Calculated properties

We ran DFT-r2SCAN on hexagonal Zr5InBi3 (space group P6_3/mcm, No. 193) and found that its theoretical density is 9.56 g/cm3, its formation energy with respect to competing phases is -18 meV atom⁻¹, its E_coh per atom is 4.67 eV atom⁻¹ and its electronic DOS g(E_F) is 0.41 per eV per atom.
When MgCo4Si2 (space group P42/mnm) is calculated with DFT-r2SCAN, the theoretical density is 6.04 g/cm3, the formation energy with respect to competing phases is 89 meV atom⁻¹, the E_coh per atom is 4.48 eV atom⁻¹ and the electronic DOS g(E_F) is 0.58 per eV per atom.
When rhombohedral Ba3Y4O9 (space group R32, No. 155) is calculated with DFT-r2SCAN, the theoretical density is 5.55 g/cm3, the formation energy with respect to competing phases is 24 meV atom⁻¹ and the E_coh per atom is 6.47 eV atom⁻¹.
When Re5RuN2 (space group P2/m) is calculated with DFT-r2SCAN, the theoretical density is 18.18 g/cm3, the formation energy with respect to competing phases is 18 meV atom⁻¹, the E_coh per atom is 6.78 eV atom⁻¹ and the electronic DOS g(E_F) is 0.34 per eV per atom.
When NaPd3Ge2 (space group Imma) is calculated with DFT-r2SCAN, the theoretical density is 7.65 g/cm3, the formation energy with respect to competing phases is -26 meV atom⁻¹, the E_coh per atom is 4.03 eV atom⁻¹ and the electronic DOS g(E_F) is 0.20 per eV per atom.
We ran DFT-PBEsol on cubic Hf2SiN4 (space group Fd-3m, No. 227) and found that its theoretical density is 9.15 g/cm3, its formation energy with respect to competing phases is 235 meV atom⁻¹ and its electronic DOS g(E_F) is 0.19 per eV per atom.
We ran r²SCAN+rVV10 on perovskite CaHfS3 and found that its theoretical density is 4.85 g/cm3, its formation energy with respect to competing phases is 19 meV atom⁻¹ and its E_coh per atom is 5.69 eV atom⁻¹.
We ran DFT-r2SCAN on orthorhombic Cu7Se4 (space group Pnma, No. 62) and found that its theoretical density is 6.65 g/cm3, its formation energy with respect to competing phases is 33 meV atom⁻¹, its E_coh per atom is 3.54 eV atom⁻¹ and its electronic DOS g(E_F) is 0.37 per eV per atom.